At the PBEsol level, the gallium(010) surface (#63) (t$_{film}$ = 12.0 Å) shows a N(E) within ~0.2 eV of E$_{F}$ of 0.414 states/eV per atom.
At the rVV10 level, a 2D sheet of Pt$_{2}$SSe$_{2}$Te (#4) (1-layer slab) shows a theoretical smallest direct gap of 1.480 eV.
According to TASK, the InScN$_{2}$(010) surface (#26) (t$_{film}$ = 6.1 Å) has an EA of 2.9 eV.
According to PET-OMat-S (machine-learned potential), Hf4NiGe4 (C2/m) has a K$_{0}$ of 134 GPa.
At the PBEsol level, a neutral O interstitial in In2TiO5 (Cmcm) (48-atom cell, from the pure elements) shows an E$_{form}$ of 0.8 eV.
According to r²SCAN, Ge on the Ga site (GeGa) in GaAgPt$_{2}$ (#123) (substitution level 1/8) has a unit-cell parameter a of 2.893 Å, a lattice parameter c of 7.372 Å, a mean distance between the dopant and its 12 nearest neighbours of 2.703 Å and an atomic volume change ΔΩ/Ω$_{0}$ of 0.219 %.
According to PBEsol, Tl substituting for In in In2Ga3AlSb6 (P-4m2) (25% Tl) has a theoretical ε(lowest unoccupied) − ε(highest occupied) of 0.000 eV.
According to r²SCAN, a film, in (010) orientation, of Cu$_{5}$Sb (thickness ≈ 8 Å) has a workfunction of 4.4 eV.
According to optPBE-vdW, a neutral vacant Ni site (VNi) (next to 4 Fe and 8 Ni) in Ni$_{5}$Pd$_{2}$Fe (#139) (supercell size: 32 atoms) has a N(E) within ~0.4 eV of E$_{F}$ of 1.149 states/eV per atom, a spin polarization P close to the Fermi level of -44.93 %, a M$_{tot}$ per cell of 24.66 μ_B and a maximum atom-resolved spin moment of 2.853 μ_B.
According to BLYP, a neutral Hf-on-Sn antisite in Hf6RhSn2 (P-62m) (27-atom cell, from the pure elements) (remark: doubtful: it includes the strain energy of another functional's geometry) has an E$_{form}$ of 0.7 eV.
At the PBEsol level, a neutral Si-on-Ge antisite (SiGe) (site 3 of 3) in Si$_{5}$Ge$_{3}$Sn$_{2}$ (#44) (relative to the pure elements, supercell of 30 atoms) shows an E$_{form}$ of 0.0 eV.
At the r2SCAN+D3(BJ) level, a neutral Nb-on-Mo antisite (NbMo) in MoWNbS$_{6}$ (#156) (relative to the pure elements, supercell of 36 atoms) shows an E$_{form}$ of -0.7 eV.